Task: estimate the PBEsol+SOC result for the (110) surface plane of MoFe2Pt3 in P4/mmm, No. 123 (d_slab = 3.8 Å).
Answer: surface energy per unit area 2.5 J/m²

Task: estimate the WC result for the (110) surface plane of YAgCuIn in F-43m, No. 216 (d_slab = 4.8 Å) (remark: doubtful: it includes the strain energy of another functional's geometry).
Answer: surface energy per unit area 1.4 J/m²

Task: estimate the HSE12 result for the (110) surface plane of Y2PdGe in Amm2, No. 38 (d_slab = 11.5 Å) (remark: doubtful: it includes the strain energy of another functional's geometry).
Answer: surface energy per unit area 1.1 J/m²

Task: estimate the r²SCAN+SOC result for the (100) surface of Hg3STe2 in Cmc21 (20.0 Å film) (remark: doubtful: it includes the strain energy of another functional's geometry).
Answer: surface energy per unit area 0.1 J/m²

Q: What does HSE06 give for the (11-20) surface plane of ordered In0.25Al0.75Sb in R3m, No. 160 (d_slab = 8.8 Å)?
A: The surface energy per unit area is 0.5 J/m².

Task: estimate the PET-OMat-S+D3(BJ) (machine-learned potential) result for the (11-20) surface of Cd2Zn3S3Se2 in R3m (6.0 Å film).
Answer: surface energy per unit area 0.5 J/m²

Task: estimate the r²SCAN result for the (110) surface plane of Sr4Mg5La in P4/mmm, No. 123 (d_slab = 11.5 Å).
Answer: surface energy per unit area 0.6 J/m²

Q: What does PBEsol give for the (110) surface of Pd7Al3 in C2/m (11.6 Å film)?
A: The surface energy per unit area is 1.9 J/m².

Q: What does r²SCAN give for the (001) surface of RbTiSe2 in C2/c (5.5 Å film)?
A: The surface energy per unit area is 0.6 J/m².

Task: estimate the PET-MAD-S 1.6 (machine-learned potential) result for the (001) surface plane of NbSi in P213, No. 198 (d_slab = 10.0 Å).
Answer: surface energy per unit area 2.1 J/m²

Q: What does optPBE-vdW give for the (10-10) surface of U2Co3Si in P63/mmc (4.4 Å film) (remark: doubtful: it includes the strain energy of another functional's geometry)?
A: The surface energy per unit area is 2.2 J/m².

Task: estimate the PBEsol result for the (100) surface plane of ordered Mg0.2Zn0.8Se in I-4, No. 82 (d_slab = 13.5 Å).
Answer: surface energy per unit area 0.8 J/m²